First-principles data

According to r²SCAN+rVV10, K2FeAuI6 (P21/c) has a calculated VBM–CBM gap of 0.68 eV.
According to r²SCAN+D4, SiHF3 (C2/m) has a density of 1.99 g/cm³ and a signed distance to the hull of all other phases (positive above) of 8 meV/atom.
According to r²SCAN+rVV10, SnBr2 (P21/m) has a ΔH_f of -0.79 eV/atom. Experiment gives SnBr2 (Pnma) a formation enthalpy of -63.6 kcal/mol, or -0.919 eV/atom (single crystal, 298 K).
At the HSEsol level, BaPo (Fm-3m) shows a calculated E_g^dir of 2.43 eV, a density of 6.43 g/cm³ and a signed distance to the hull of all other phases (positive above) of -271 meV/atom. In the lab, it shows a density of 6.3 g/cm³ (halite type).
According to HSE06 hybrid DFT, SrLu2O4 (Pnma) has a calculated E_g^dir of 5.32 eV, a density of 8.50 g/cm³ and a signed distance to the hull of all other phases (positive above) of -13 meV/atom.
According to r²SCAN+rVV10, NaBaAs (Pnma) (remark: the crystal is unstable) has a negative of the reaction energy for O2 uptake of 7.14 eV per molecule.
According to r²SCAN+rVV10, Na2Ga2SnS6 (Fdd2) has a ΔH_f of -0.93 eV/atom.
At the DFT (PBE) level, CuInTe2 (Pna21) shows a ΔH_f of -0.26 eV/atom. In the lab, CuInTe2 (I-42d) shows a formation enthalpy of -107.1 kJ/mol.
At the r²SCAN+U level, LiNiFeV2O8 (Cm) (element: Li) shows an average lithium binding energy E_b of 4.56 eV/atom, a V_avg for 100% Li extraction of 4.56 V, a Li-induced volumetric strain with respect to the empty framework of 5.1 %, a ΔE vs. competing phases (all Li extracted) of 53 meV/atom and an average voltage for full Li extraction of 4.56 V.
At the r2SCAN meta-GGA level, Pa2RuSi3 (P6/mmm) shows a ΔH_f of -0.69 eV/atom.
At the r²SCAN+rVV10 level, Se6Br2 (C2) shows a cell volume per atom of 30.4 Å³/atom.
According to DD-r²SCANH with spin-orbit coupling, LiBaAs (P-6m2) has a calculated VBM–CBM gap of 1.49 eV.
According to r2SCAN meta-GGA, CdZn4Te5 (R3m) has a density of 5.63 g/cm³, a signed distance to the hull of all other phases (positive above) of 13 meV/atom and a cohesive energy (E_coh) of 2.39 eV/atom.
According to r²SCAN+U, AgCoF3 (C2/c) has a net magnetization of 0.00 μB per atom.
According to r2SCAN meta-GGA, Th2Sn (I4/mcm) has a bulk modulus B_0 of 78 GPa.
At the DFT (PBE) level, WN2 (P-3m1) shows a density of 7.76 g/cm³, a signed distance to the hull of all other phases (positive above) of 504 meV/atom and a cohesive energy (E_coh) of 6.18 eV/atom. Experimentally, WN2 (hexagonal) has a density of 7700 kg/m³.